Q: What does hybrid DFT (HSE06) give for a Be dopant on a Ga site adjacent to a N-site vacancy in GaN (gallium nitride) (charge +1, spin 1/2, about C3v symmetry, nucleus: Ga with 4 N at 1.94 to 1.95 Å, 3.22 Å from the atom with the most spin) (remark: this charge is never the stable one)?
A: The nuclear quadrupole coupling constant (NQCC) of gallium-69 is -3.81 MHz, the η$_{EFG}$ is 0.00, the spin density integrated over the atom's Voronoi cell is 0.004 electrons, the spin-up minus spin-down s occupation in the atom's PAW sphere is 0.001 electrons and the PAW-sphere p spin population of the atom is -0.001 electrons.